With DFT-r2SCAN, we obtain for tetragonal lanthanum zinc arsenide La2ZnAs4 (No. 119) a formation energy of -1.08 eV/atom.
When LiF (Fm-3m) is measured, the formation enthalpy is -616 kJ/mol (298 K). Calculations on orthorhombic lithium fluoride (No. 36) with DFT-HSE06 yield a formation energy of -3.00 eV/atom.
Calculations on orthorhombic manganese vanadium oxide MnVO3 (No. 63) with r2SCAN+U yield a formation energy of -2.33 eV/atom.
Calculations on CaTi4O9 (P4/m) with DFT-r2SCAN yield a formation energy of -3.15 eV/atom.
Calculations on Pa2USn (P4/mmm) with DFT-r2SCAN yield a formation energy of -0.16 eV/atom.
With DFT-r2SCAN, we obtain for orthorhombic Y-Co-Ga compound YCoGa (No. 62) (NM calculation) a formation energy of -0.37 eV/atom.
With DFT-PBE, we obtain for DyReB3 (P21/m) a formation energy of -0.53 eV/atom.
When ZrCl3 (phase not stated) is measured, the formation enthalpy is -179 kcal/mol, or -1.94 eV/atom (single crystal, 298.15 K). Calculations on rhombohedral zirconium trichloride (No. 167) with r2SCAN+D4 yield a formation energy of -2.01 eV/atom.
With DFT-r2SCAN, we obtain for Ag3VO4 (P-1) (no spin) a formation energy of -1.23 eV/atom.
With DFT-r2SCAN, we obtain for hexagonal titanium niobium sulfide TiNbS2 (No. 187) a formation energy of -1.37 eV/atom.
Calculations on monoclinic strontium calcium yttrium oxide Sr2Ca3Y4O11 (No. 12) with DFT-PBE yield a formation energy of -3.20 eV/atom.
With r2SCAN+U, we obtain for cubic barium cobalt rhenium oxide Ba2CoReO6 (No. 225) a formation energy of -2.43 eV/atom.